Simulation summary

Within r2SCAN, Ta3NbAsP3 (space group Cm, no. 8) is found to have an excess enthalpy over a mechanical mixture of Cm Nb4AsP3 and Cm Ta4AsP3 of 0.334 meV per atom.

Within PBE, Ta2Nb2AsP3 (space group Cm, no. 8) is found to have an excess enthalpy over a mechanical mixture of Cm Nb4AsP3 and Cm Ta4AsP3 of -1.100 meV per atom.